Computed values

BiSb3Si2O10 in P1
functional: HSE
remark: doubtful: it includes the strain energy of another functional's geometry
energy of mixing from Bi2SiO5 and Sb2SiO5 in the Cmc21 structure: -0.982 meV/atom

Sc$_{2}$Bi$_{3}$Sb$_{3}$S$_{12}$ in R3, no. 146
functional: GW (G0W0 from HSE06)
calculated band gap: 2.87 eV

Pb$_{2}$SiGe$_{3}$ in P3m1, no. 156
functional: LDA
volume: 27.0 Å³ per atom

NaCuMgSnSe4 in I-4
functional: vdW-DF-C09
mean electron mass: 0.09 electron masses

Lu$_{2}$TaNbO$_{8}$ in I-4, no. 82
functional: SevenNet-l3i5 (machine-learned potential)
energy of formation: -3.19 eV per atom

HgHfCl6 in R-3, +1.5% uniaxial strain along [0001]
functional: r²SCAN
lowest optical phonon at the zone centre (negative if imaginary): 43.24 cm⁻¹
mean electronic relative permittivity: 4.089
long-wavelength refractive index (mean over directions): 2.022
birefringence (extraordinary less ordinary index): 0.068

B$_{7}$NSb$_{6}$ in R3, no. 146
functional: r²SCAN+D4
mean electronic relative permittivity: 11.82
long-wavelength refractive index (mean over directions): 3.438

CaLaPdZn in F-43m, no. 216
functional: revTPSS
density of states within about 0.2 eV of the Fermi level: 0.691 states/eV per atom
mean Fermi velocity: 4.670 10⁵ m/s

GaAlB$_{2}$N$_{4}$ in Amm2, no. 38, -1.5% (001) biaxial strain
functional: PET-OMat-S (machine-learned potential)
lowest optical phonon at the zone centre (negative if imaginary): 187.5 cm⁻¹

In$_{7}$As$_{6}$Sb in R3m, no. 160
functional: r²SCAN
volume: 29.4 Å³ per atom

Mg2SnTe3 in Immm
functional: LDA
bulk modulus: 52 GPa

Ba2Zn3Sn in Pmm2
functional: GGA-PBEsol
longitudinal speed of sound in a polycrystal: 3.252 km/s
transverse speed of sound in a polycrystal: 1.764 km/s
elastic Debye temperature: 190.9 K

CrWCl$_{4}$F$_{2}$ in P-1, no. 2
functional: r²SCAN
net moment: 0.19 μB per atom

MgN6 in Fddd
functional: r²SCAN
remark: doubtful: a label or description may not fit the structure that was computed
mean electronic relative permittivity: 2.269

Cs$_{3}$KLi$_{2}$P$_{2}$ in Pm, no. 6, sheared by +2.25% between the [001] and [010] axes
functional: GGA-PBEsol
remark: doubtful
static permittivity: 15.6

ZrIr2Ga in P4/mmm
functional: MACE-MPA-0 (machine-learned potential)
lowest optical phonon at the zone centre (negative if imaginary): 58.16 cm⁻¹

SrPdSn$_{2}$Si in I4mm, no. 107
functional: GGA-PBEsol
volume: 22.9 Å³ per atom

Au$_{2}$In$_{2}$CuSb in R3m, no. 160
functional: PET-OMat-S (machine-learned potential)
energy of formation: -0.07 eV per atom

Ca$_{2}$SnTe$_{3}$ in P-3m1, no. 164
functional: LDA
calculated band gap: 1.25 eV

CaF2-type nickel disilicide, sheared by +2.25% between the [110] and [001] axes
functional: HISS
calculated band gap: 0.00 eV

Ti$_{2}$CSi in Imm2, no. 44
functional: HSE03
remark: doubtful: the cells may differ in a second way, such as a distortion that only some of them made, so their differences needn't come from the stated change
density of states within about 0.2 eV of the Fermi level: 0.604 states/eV per atom
mean Fermi velocity: 2.594 10⁵ m/s

Ca4Sc4Ga2O13 in I-42m
functional: GGA-PBEsol
mean electron mass: 0.49 electron masses

Sn2GeSi in Fmm2, -1.5% biaxial strain in the (100) plane, other dimensions held
functional: r²SCAN+D3(BJ)
density of states within about 0.2 eV of the Fermi level: 0.070 states/eV per atom

CdMg$_{3}$O$_{4}$ in Cmmm, no. 65
functional: BEEF-vdW
lowest optical phonon at the zone centre (negative if imaginary): 146.8 cm⁻¹